Calculated properties

At the revTPSS level, a (11-20) slab of ordered GeS0.5Te0.5 (space group R3m, rhombohedral) (thickness t = 6.0 Å) shows a valence band maximum below the vacuum level of 4.7 eV.